Calculated properties

Formula  Case  Functional  Remark  Mean bond distance between the titanium atom and its first neighbours [Å]  Shortest nearest-neighbour bond length at the titanium atom [Å]  Largest first-shell Ti–neighbor separation [Å]  Shift of Ti away from its nominal lattice site [Å]  avg. NN bond length of the replaced host atom (undoped) [Å]
InGaZnO₄ (space group R3m) with 6.25% Ti substitution on the Zn sublattice (7.7×10²⁰ cm⁻³)  crystal with Ga and Zn in separate layers, periodic array of neutral dopants, at the undoped r2SCAN lattice, site symmetry 3m  r2SCAN  not checked against measurements  1.857  1.856  1.858  0.03  1.987